NaLiZn₃Te₄ in #215 by SevenNet-0 (machine-learned potential) → alloy formation enthalpy from the P4̄3m parent compounds Na₂Zn₃Te₄ and Li₂Zn₃Te₄ 20.89 meV per atom